Na3CaFe2(PO4)3 (space group Cmcm) was studied in r2SCAN+U, where its D_calc equals 3.47 g/cm^3 and its decomposition energy (negative if stable) equals 9 meV/atom.
Within DFT-r2SCAN, monoclinic Cu3Ni2VO6 (space group #12) is found to have a D_calc of 5.89 g/cm^3, a decomposition energy (negative if stable) of 45 meV/atom, a cohesion energy of 4.87 eV/atom and a DOS at the Fermi level of 0.17 per eV per atom.
Within r2SCAN+rVV10, stannite-type Ag2ZnSnS4 is found to have a D_calc of 4.86 g/cm^3, a decomposition energy (negative if stable) of 27 meV/atom and a cohesion energy of 3.44 eV/atom. Experimentally, Ag2ZnSnS4 (pirquitasite, I-4) has a density of 4.822 g/cm³ (calculated from X-ray cell, X-ray diffraction).
orthorhombic AlVO4 (space group #20) was studied in r2SCAN+U, where its D_calc equals 1.98 g/cm^3 and its decomposition energy (negative if stable) equals 40 meV/atom.
Within r2SCAN+rVV10, tetragonal HgZn2Te2I2 (space group #115) is found to have a D_calc of 5.95 g/cm^3, a decomposition energy (negative if stable) of 25 meV/atom and a cohesion energy of 2.18 eV/atom.
hexagonal AlNbO3 (space group #187) was studied in DFT-r2SCAN, where its D_calc equals 5.49 g/cm^3, its decomposition energy (negative if stable) equals 0 meV/atom and its cohesion energy equals 6.66 eV/atom.
Sr2CaMn6O9 (space group Immm) was studied in r2SCAN+U, where its D_calc equals 4.95 g/cm^3 and its decomposition energy (negative if stable) equals 35 meV/atom.
hexagonal MgSc2WN4 (space group #194) was studied in DFT-r2SCAN, where its D_calc equals 6.92 g/cm^3 and its cohesion energy equals 6.10 eV/atom.
monoclinic Li5SiSb4 (space group #12) was studied in DFT-r2SCAN, where its D_calc equals 4.48 g/cm^3, its decomposition energy (negative if stable) equals 134 meV/atom, its cohesion energy equals 2.64 eV/atom and its DOS at the Fermi level equals 0.17 per eV per atom.
Within r2SCAN+rVV10, trigonal AgHgAsF6 (space group #149) is found to have a D_calc of 6.19 g/cm^3, a decomposition energy (negative if stable) of 67 meV/atom and a cohesion energy of 3.20 eV/atom.
tetragonal Sc2AsSe (space group #123) was studied in DFT-r2SCAN, where its D_calc equals 4.97 g/cm^3, its decomposition energy (negative if stable) equals 18 meV/atom, its cohesion energy equals 5.11 eV/atom and its DOS at the Fermi level equals 0.38 per eV per atom.
Within DFT-r2SCAN, rhombohedral Sc3AsSe (space group #160) is found to have a D_calc of 4.33 g/cm^3, a decomposition energy (negative if stable) of 94 meV/atom, a cohesion energy of 4.81 eV/atom and a DOS at the Fermi level of 0.43 per eV per atom.
monoclinic Cs(OF2)(PF6) (space group #14) was studied in r2SCAN+rVV10, where its D_calc equals 3.23 g/cm^3, its decomposition energy (negative if stable) equals 35 meV/atom and its cohesion energy equals 3.53 eV/atom.
Within DFT-r2SCAN, tetragonal Ca2CuNiN2 (space group #136) is found to have a D_calc of 4.28 g/cm^3, a decomposition energy (negative if stable) of 24 meV/atom, a cohesion energy of 4.40 eV/atom and a DOS at the Fermi level of 0.29 per eV per atom.
monoclinic BaCrTeO6 (space group #5) was studied in DFT-r2SCAN, where its D_calc equals 5.16 g/cm^3, its decomposition energy (negative if stable) equals 30 meV/atom and its cohesion energy equals 4.81 eV/atom.
Within DFT-r2SCAN, Pt2CuAl6 (space group P-3m1) is found to have a D_calc of 6.80 g/cm^3, a decomposition energy (negative if stable) of 3 meV/atom, a cohesion energy of 4.80 eV/atom and a DOS at the Fermi level of 0.34 per eV per atom.